First-principles data

1. Al2CoNi2Ti (No. 38): AM05 formation energy -0.57 eV per atom